First-principles data

An O atom (bonded to 1 In and 2 Ga; 2.41 Å from the defect) at an O vacancy (charge +2; the missing O was bonded to 2 In and 2 Ga; nearest metals Ga at 2.1 Å, In at 2.3 Å, Ga at 2.4 Å, In at 2.7 Å and Ga at 3.3 Å) in non-crystalline In–Ga–Zn oxide with [In]:[Ga]:[Zn] = 2:3:1 was studied in r2SCAN meta-GGA (remark: not checked against measurements; a learned potential made the glass; without the cell's charged background, about 0.2 eV higher per unit of positive charge; with the core hole its sign may differ), where its initial-state ΔBE(O 1s) vs. the O mean in the defect-free film equals 0.31 eV and its change in the atom's initial-state O 1s binding energy on introducing the defect equals 0.27 eV.

An O atom (bonded to 1 In, 1 Ga and 1 Zn; 3.10 Å from the defect) at an O vacancy holding one H (charge -1; as H on metal; the missing O was bonded to 2 In and 2 Zn; nearest metals Zn at 1.8 Å, Zn at 2.0 Å, In at 2.1 Å, In at 2.6 Å and Zn at 3.8 Å) in a-InGaZnO$_4$ was studied in r2SCAN meta-GGA (remark: not checked against measurements; a learned potential made the glass; it may ionize in a larger cell; metals trap two of the electrons, and in HSE06 such forms are almost never as stable as charge +1; without the cell's charged background, about 0.2 eV higher per unit of positive charge; with the core hole its sign may differ), where its initial-state ΔBE(O 1s) vs. the O mean in the defect-free film equals 0.18 eV and its change in the atom's initial-state O 1s binding energy on introducing the defect equals 0.20 eV.

Within r2SCAN meta-GGA, an O atom (bonded to 1 Ga and 3 Zn; 2.62 Å from the defect) at an O vacancy holding one H (charge +1; as H on metal; the missing O was bonded to 1 Ga and 3 Zn; nearest metals Zn at 1.7 Å, Zn at 2.3 Å, Zn at 2.5 Å, Zn at 2.6 Å and Ga at 3.3 Å) in amorphous Ga-Zn-O with Ga:Zn = 1:2 (remark: not checked against measurements; a learned potential made the glass; includes a lasting rearrangement of the glass; without the cell's charged background, about 0.2 eV higher per unit of positive charge; with the core hole its sign may differ) is found to have an initial-state ΔBE(O 1s) vs. the O mean in the defect-free film of -0.02 eV and a change in the atom's initial-state O 1s binding energy on introducing the defect of 0.28 eV.

Within r2SCAN meta-GGA, an O atom (bonded to 1 In and 4 Zn; 2.87 Å from the defect) at interstitial H (charge +1; as a hydroxyl; nearest metals Zn at 2.2 Å, Zn at 2.3 Å, Zn at 2.5 Å, Zn at 2.8 Å and Zn at 2.9 Å) in amorphous In-Zn oxide (In:Zn = 1:5) (remark: not checked against measurements; a learned potential made the glass; without the cell's charged background, about 0.2 eV higher per unit of positive charge; with the core hole its sign may differ) is found to have an initial-state ΔBE(O 1s) vs. the O mean in the defect-free film of -0.57 eV and a change in the atom's initial-state O 1s binding energy on introducing the defect of 0.11 eV.

Within r2SCAN meta-GGA, an O atom (bonded to 2 Ga and 2 Zn; 2.74 Å from the defect) at interstitial H (charge +1; as a hydroxyl; nearest metals Ga at 2.5 Å, Ga at 2.6 Å, Ga at 2.7 Å, Zn at 2.9 Å and Ga at 2.9 Å) in amorphous Ga-Zn-O with Ga:Zn = 2:1 (remark: not checked against measurements; a learned potential made the glass; includes a lasting rearrangement of the glass; without the cell's charged background, about 0.2 eV higher per unit of positive charge; with the core hole its sign may differ) is found to have an initial-state ΔBE(O 1s) vs. the O mean in the defect-free film of 0.01 eV and a change in the atom's initial-state O 1s binding energy on introducing the defect of 0.03 eV.

Within r2SCAN meta-GGA, an O atom (bonded to 4 Zn; 3.21 Å from the defect) at an O vacancy (charge 0; the missing O was bonded to 4 Zn; nearest metals Zn at 1.3 Å, Zn at 1.7 Å, Zn at 1.8 Å, Zn at 2.9 Å and Zn at 3.5 Å) in amorphous Ga-Zn-O with Ga:Zn = 1:5 (remark: not checked against measurements; a learned potential made the glass; with the core hole its sign may differ) is found to have an initial-state ΔBE(O 1s) vs. the O mean in the defect-free film of -0.05 eV and a change in the atom's initial-state O 1s binding energy on introducing the defect of -0.01 eV.

Within r2SCAN meta-GGA, an O atom (bonded to 1 Ga and 2 Zn; 2.89 Å from the defect) at an O vacancy holding two H (charge 0; as two H on metals; the missing O was bonded to 3 Ga; nearest metals Ga at 2.1 Å, Ga at 2.3 Å, Ga at 2.9 Å, Zn at 3.0 Å and Ga at 3.2 Å) in non-crystalline In–Ga–Zn oxide with [In]:[Ga]:[Zn] = 1:4:1 (remark: not checked against measurements; a learned potential made the glass; includes a lasting rearrangement of the glass; with the core hole its sign may differ) is found to have an initial-state ΔBE(O 1s) vs. the O mean in the defect-free film of 0.02 eV and a change in the atom's initial-state O 1s binding energy on introducing the defect of 0.33 eV.

An O atom (bonded to 3 Ga; 2.83 Å from the defect) at an O vacancy holding one H (charge +1; as H on metal; the missing O was bonded to 3 Ga; nearest metals Ga at 1.9 Å, Ga at 1.9 Å, Ga at 2.2 Å, Ga at 3.2 Å and Ga at 3.4 Å) in a-Ga$_2$O$_3$ was studied in r2SCAN meta-GGA (remark: not checked against measurements; a learned potential made the glass; without the cell's charged background, about 0.2 eV higher per unit of positive charge; with the core hole its sign may differ), where its initial-state ΔBE(O 1s) vs. the O mean in the defect-free film equals 0.16 eV and its change in the atom's initial-state O 1s binding energy on introducing the defect equals 0.13 eV.